Calculated properties

Calculations on the Si atom at the Cu/Ta$_2$N coincidence interface with Cu(111) parallel to Ta-terminated trigonal Ta$_2$N(0001) (one solute atom per 0.72 nm², matched at 13:9 surface cells, rotated by 13.9°, Ta2N strained by -1.2% and -1.2%) with RPBE (remark: the same calculation in r2SCAN missed its lab check; an idealized interface, with no sites tried inside the Ta2N; the conductor would break within itself first) yield a change in Griffith work of interfacial separation per solute atom (Rice-Wang, negative if embrittling), solute on the copper fracture surface of 0.23 eV.
With DFT-PBEsol, we obtain for W_Ti at the (011) twin boundary in C54 TiSi$_2$ (one solute atom per 1.13 nm², with a the shortest axis and c the longest) (remark: not checked against measurements) a change in Griffith work of interfacial separation per solute atom (Rice-Wang, negative if embrittling), solute at the energetically preferred site on either fracture surface of -0.11 eV.
Calculations on S substituting for Si at the Σ9 (221)[1-10] symmetric tilt grain boundary in fluorite CoSi2 (one solute atom per 1.27 nm²) with DFT-PBEsol (remark: not checked against measurements) yield a change in Griffith work of interfacial separation per solute atom (Rice-Wang, negative if embrittling), solute at the energetically preferred site on either fracture surface of -1.09 eV.
With DFT (r2SCAN), we obtain for interstitial B at the Al$_3$Sc(111)/N-terminated WC-type TaN(0001) interface (one solute atom per 0.87 nm², matched at 1:4 surface cells, rotated by 0°, TaN strained by -1.6% and -1.6%) (remark: this method missed its lab check; an idealized interface, with no sites tried inside the TaN; the conductor would break within itself first; the fracture surfaces are metastable) a Rice-Wang strengthening energy per solute atom (positive = strengthening, negative = embrittling), solute remaining on the Al$_3$Sc surface of -1.24 eV and a change in ideal work of separation per unit area on solute segregation, solute remaining on the Al$_3$Sc surface of -0.23 J m⁻².
With DFT (r2SCAN), we obtain for C at the Ir(111)/β-Si$_3$N$_4$(0001) coincidence interface (one solute atom per 1.60 nm², matched at 25:3 surface cells, rotated by 30°, Si3N4 strained by 3.2% and 3.2%) (remark: this method missed its lab check; an idealized interface, with no sites tried inside the Si3N4) a change in Griffith work of interfacial separation per solute atom (Rice-Wang, negative if embrittling), solute on the iridium fracture surface of 0.38 eV and a change in work of separation per unit area (solute on the Ir fracture surface) of 0.04 J m⁻².
Calculations on bismuth impurity at the CSL Σ5 (210)[001] symmetric tilt boundary in fcc aluminum (one solute atom per 0.89 nm²) with DFT-PBEsol (remark: only its sign in r2SCAN was checked against measurements) yield a Rice-Wang embrittlement energy per solute atom, signed negative for embrittlers and positive for cohesion enhancers, solute not redistributed after cleavage of -0.99 eV.
Calculations on Ta at the bcc Mo Σ5 (210)[001] symmetric tilt GB (one solute atom per 0.89 nm²) with DFT (r2SCAN) (remark: only its sign was checked against measurements) yield a Rice-Wang embrittlement energy per solute atom, signed negative for embrittlers and positive for cohesion enhancers, solute not redistributed after cleavage of 0.16 eV and a change in work of separation per unit area (solute left in its as-cleaved position) of 0.03 J m⁻².
Calculations on Ru at the Mo(110)/β-Si$_3$N$_4$(0001) coincidence interface (one solute atom per 1.05 nm², matched at 15:2 surface cells, rotated by 19.5°, Si3N4 strained by 3.6% and 1.5%) with DFT (r2SCAN) (remark: this method missed its lab check; an idealized interface, with no sites tried inside the Si3N4; the fracture surfaces are metastable; includes a transfer of charge that parted faces wouldn't have) yield a Rice-Wang strengthening energy per solute atom (positive = strengthening, negative = embrittling), solute remaining on the Si$_3$N$_4$ surface of 1.40 eV and a change in ideal work of separation per unit area on solute segregation, solute remaining on the Si$_3$N$_4$ surface of 0.21 J m⁻².
With DFT-PBEsol, we obtain for O at the Σ17 (410)[001] symmetric tilt grain boundary in fcc Cu (one solute atom per 0.79 nm²) (remark: only its sign in r2SCAN was checked against measurements) a change in Griffith work of interfacial separation per solute atom (Rice-Wang, negative if embrittling), solute at the energetically preferred site on either fracture surface of -1.06 eV.
Calculations on silicon segregated at the Ru(0001)∥O-terminated α-quartz SiO$_2$(0001) coincidence interface (one solute atom per 0.82 nm², matched at 13:4 surface cells, rotated by 13.9°, SiO2 strained by -0.9% and -0.9%) with DFT (r2SCAN) (remark: this method missed its lab check; an idealized interface, with no sites tried inside the SiO2; a lower, rearranged form isn't counted; the fracture surfaces are metastable; the bare oxygen-rich face may have a lower form) yield a change in Griffith work of interfacial separation per solute atom (Rice-Wang, negative if embrittling), solute on the ruthenium fracture surface of 0.85 eV and a change in work of separation per unit area (solute on the Ru fracture surface) of 0.17 J m⁻².
Calculations on interfacial O in the Ir(111)/N-TiN(111) coincidence interface (N-terminated TiN) (one solute atom per 1.02 nm², matched at 16:13 surface cells, rotated by 13.9°, TiN strained by 0.8% and 0.8%) with DFT-PBEsol (remark: the same calculation in r2SCAN missed its lab check; an idealized interface, with no sites tried inside the TiN) yield a change in Griffith work of interfacial separation per solute atom (Rice-Wang, negative if embrittling), solute on the iridium fracture surface of -2.45 eV.
With RPBE, we obtain for Cl at the coincidence interface of Rh(111) with TiN(001) (one solute atom per 1.00 nm², matched at 16:11 surface cells, rotated by 4.3°, TiN strained by 2.4% and -0.8%) (remark: the same calculation in r2SCAN missed its lab check; an idealized interface, with no sites tried inside the TiN) a Rice-Wang strengthening energy per solute atom (positive = strengthening, negative = embrittling), solute remaining on the TiN surface of -3.54 eV.
Calculations on substitutional S at the Ru site of the Σ5 (210)[001] symmetric tilt grain boundary in CsCl-type RuAl (one solute atom per 1.19 nm²) with DFT-PBEsol (remark: not checked against measurements) yield a change in Griffith work of interfacial separation per solute atom (Rice-Wang, negative if embrittling), solute at the energetically preferred site on either fracture surface of -1.36 eV.
With RPBE, we obtain for interfacial Pt at coincident Mo(001)/TiN(001) (one solute atom per 0.79 nm², matched at 8:9 surface cells, rotated by 45°, TiN strained by -0.7% and -0.7%) (remark: the same calculation in r2SCAN missed its lab check; an idealized interface, with no sites tried inside the TiN) a Rice-Wang strengthening energy per solute atom (positive = strengthening, negative = embrittling), solute remaining on the TiN surface of 3.70 eV.
With DFT-PBEsol, we obtain for a Mn_Al substitutional defect at the Σ3 (112)[1$\bar{1}$0] symmetric tilt GB in Al$_3$Sc (L1_2) (one solute atom per 1.64 nm²) (remark: not checked against measurements; the cut leaves faces that lie above the crystal's plain ones) a change in Griffith work of interfacial separation per solute atom (Rice-Wang, negative if embrittling), solute at the energetically preferred site on either fracture surface of -0.51 eV.
With DFT-PBEsol, we obtain for Cu solute atom at a CSL interface of Mo(110) and Ru(0001) (one solute atom per 1.05 nm², matched at 15:16 surface cells, rotated by 24.7°, Ru strained by 3% and 0.9%) (remark: the same calculation in r2SCAN missed its lab check; an idealized interface, with no sites tried inside the Ru) a change in Griffith work of interfacial separation per solute atom (Rice-Wang, negative if embrittling), solute on the molybdenum fracture surface of -0.21 eV.
With DFT (r2SCAN), we obtain for interfacial Cl at coincident Cu(001)/TiN(001) (one solute atom per 0.83 nm², matched at 13:9 surface cells, rotated by 33.7°, TiN strained by 1.5% and 1.5%) (remark: this method missed its lab check; an idealized interface, with no sites tried inside the TiN; a lower, rearranged form on a fracture surface isn't counted; a lower, rearranged form isn't counted) a Rice-Wang strengthening energy per solute atom (positive = strengthening, negative = embrittling), solute remaining on the TiN surface of -2.49 eV and a change in ideal work of separation per unit area on solute segregation, solute remaining on the TiN surface of -0.48 J m⁻².
With DFT-PBEsol, we obtain for H at the (10-11)[1-210] symmetric tilt grain boundary in hcp Ru (one solute atom per 0.66 nm²) (remark: only its sign in r2SCAN was checked against measurements) a change in Griffith work of interfacial separation per solute atom (Rice-Wang, negative if embrittling), solute at the energetically preferred site on either fracture surface of -0.89 eV.
Calculations on H at the Σ5 (210)[001] symmetric tilt grain boundary in fcc Rh (one solute atom per 0.81 nm²) with DFT (r2SCAN) (remark: only its sign was checked against measurements; the host has moments that may be an artifact) yield a change in Griffith work of interfacial separation per solute atom (Rice-Wang, negative if embrittling), solute at the energetically preferred site on either fracture surface of -0.43 eV and a ΔW$_{sep}$ per unit area with the solute on its preferred fracture surface, at the most stable site of -0.09 J m⁻².
Calculations on interfacial H in the Ru(0001)/Ti-TiN(111) coincidence interface (Ti-terminated TiN) (one solute atom per 1.01 nm², matched at 16:13 surface cells, rotated by 13.9°, TiN strained by 0.3% and 0.3%) with DFT (r2SCAN) (remark: this method missed its lab check; an idealized interface, with no sites tried inside the TiN; the conductor would break within itself first) yield a change in Griffith work of interfacial separation per solute atom (Rice-Wang, negative if embrittling), solute on the ruthenium fracture surface of -0.46 eV and a change in work of separation per unit area (solute on the Ru fracture surface) of -0.07 J m⁻².
With RPBE+D4, we obtain for interstitial O at the coincidence interface of Al-terminated θ-CuAl2(001) with two sheets of graphene (one solute atom per 1.08 nm², matched at 3:20 surface cells, rotated by 15°, graphene strained by 3.5% and -0.4%) (remark: the same calculation in r2SCAN missed its lab check; an idealized interface, with no sites tried inside the graphene) a Rice-Wang cohesion enhancement per segregant atom on the graphene fracture face (negative values indicate embrittlement) of 5.22 eV.
With DFT-PBEsol, we obtain for carbon substituted for silicon at the (101) twin boundary in MnP-structured NiSi (one solute atom per 1.01 nm²) (remark: not checked against measurements; the fracture surfaces are metastable) a change in Griffith work of interfacial separation per solute atom (Rice-Wang, negative if embrittling), solute at the energetically preferred site on either fracture surface of -1.21 eV.
Calculations on an B interstitial at the Σ11 (113)/[1$\bar{1}$0] symmetric tilt GB in NiSi$_2$ (fluorite structure) (one solute atom per 0.72 nm²) with RPBE (remark: not checked against measurements) yield a Rice-Wang embrittlement energy per solute atom, signed negative for embrittlers and positive for cohesion enhancers, solute not redistributed after cleavage of 0.73 eV.
With DFT-PBEsol, we obtain for Si substituting for Al at the RuAl(110)/Ta-terminated WC-type TaN(0001) coincidence interface (one solute atom per 1.51 nm², matched at 6:10 surface cells, rotated by 24.7°, TaN strained by 1.6% and -0.5%) (remark: the same calculation in r2SCAN missed its lab check; an idealized interface, with no sites tried inside the TaN; the conductor would break within itself first) a Rice-Wang strengthening energy per solute atom (positive = strengthening, negative = embrittling), solute remaining on the RuAl surface of 0.14 eV.
Calculations on interstitial H at the coherent interface of C54 TiSi2(001) with O-terminated α-quartz SiO2(0001) (one solute atom per 0.59 nm², matched at 1:1 surface cells, rotated by 0.1°, SiO2 strained by -2.9% and -3.4%, with a the shortest axis and c the longest) with RPBE (remark: the same calculation in r2SCAN missed its lab check; an idealized interface, with no sites tried inside the SiO2; the conductor would break within itself first; the fracture surfaces are metastable; the bare oxygen-rich face may have a lower form) yield a Rice-Wang strengthening energy per solute atom (positive = strengthening, negative = embrittling), solute remaining on the TiSi$_2$ surface of -0.59 eV.
With DFT-PBEsol, we obtain for the Cu_Ni substitutional defect at the coincidence interface between NiAl(110) and O-terminated SiO$_2$(0001) (α-quartz) (one solute atom per 1.74 nm², matched at 15:8 surface cells, rotated by 30°, SiO2 strained by 2.9% and 0.8%) (remark: the same calculation in r2SCAN missed its lab check; an idealized interface, with no sites tried inside the SiO2; the partner has distorted; the conductor would break within itself first; the fracture surfaces are metastable; the bare oxygen-rich face may have a lower form) a Rice-Wang strengthening energy per solute atom (positive = strengthening, negative = embrittling), solute remaining on the NiAl surface of -0.08 eV.
Calculations on interfacial B in the Ir(111)/Al$_2$O$_3$(0001) coincidence interface (alpha polymorph of Al$_2$O$_3$, Al-terminated) (one solute atom per 0.77 nm², matched at 3:1 surface cells, rotated by 30°, Al2O3 strained by -1.1% and -1.1%) with DFT-PBEsol (remark: the same calculation in r2SCAN missed its lab check; an idealized interface, with no sites tried inside the Al2O3; the cell's two interfaces act on each other across the thin layer) yield a change in Griffith work of interfacial separation per solute atom (Rice-Wang, negative if embrittling), solute on the iridium fracture surface of 0.31 eV.
With RPBE, we obtain for the S_Al substitutional defect at the NiAl(110)/Ru(0001) coincidence-lattice interface (one solute atom per 0.93 nm², matched at 8:15 surface cells, rotated by 30°, Ru strained by -0.2% and -2.2%) (remark: the same calculation in r2SCAN missed its lab check; an idealized interface, with no sites tried inside the Ru; the conductor would break within itself first) a Rice-Wang strengthening energy per solute atom (positive = strengthening, negative = embrittling), solute remaining on the NiAl surface of -1.20 eV.
With DFT (r2SCAN), we obtain for Si at the fcc Ir Σ9 (221)[1$\bar{1}$0] symmetric tilt GB (one solute atom per 0.89 nm²) (remark: only its sign was checked against measurements) a change in Griffith work of interfacial separation per solute atom (Rice-Wang, negative if embrittling), solute at the energetically preferred site on either fracture surface of -0.94 eV and a ΔW$_{sep}$ per unit area with the solute on its preferred fracture surface, at the most stable site of -0.17 J m⁻².
With DFT (r2SCAN), we obtain for O at the coincidence interface of Mo(110) with Ta-terminated WC-type TaN(0001) (one solute atom per 1.05 nm², matched at 15:14 surface cells, rotated by 0.4°, TaN strained by 1.4% and -0.7%) (remark: this method missed its lab check; an idealized interface, with no sites tried inside the TaN; the host has moments that may be an artifact) a Rice-Wang strengthening energy per solute atom (positive = strengthening, negative = embrittling), solute remaining on the TaN surface of -2.90 eV and a change in ideal work of separation per unit area on solute segregation, solute remaining on the TaN surface of -0.44 J m⁻².
With DFT (r2SCAN), we obtain for Cu substituting for Ni at the Σ3 (111)[1$\bar{1}$0] symmetric tilt grain boundary in NiAl with the CsCl structure (one solute atom per 0.57 nm²) (remark: not checked against measurements) a change in Griffith work of interfacial separation per solute atom (Rice-Wang, negative if embrittling), solute at the energetically preferred site on either fracture surface of -0.47 eV, a ΔW$_{sep}$ per unit area with the solute on its preferred fracture surface, at the most stable site of -0.13 J m⁻² and an energy to transfer the solute from a substitutional site in bulk NiAl to its most stable site on either fracture surface of -0.68 eV.
Calculations on interstitial N at the coincidence interface of tetragonal MoSi2(110) with N-terminated WC-type TaN(0001) (one solute atom per 0.71 nm², matched at 4:9 surface cells, rotated by 0.1°, TaN strained by 2.8% and 2.5%) with DFT (r2SCAN) (remark: this method missed its lab check; an idealized interface, with no sites tried inside the TaN; the fracture surfaces are metastable; the host has moments that may be an artifact) yield a Rice-Wang strengthening energy per solute atom (positive = strengthening, negative = embrittling), solute remaining on the MoSi$_2$ surface of -0.49 eV and a change in ideal work of separation per unit area on solute segregation, solute remaining on the MoSi$_2$ surface of -0.11 J m⁻².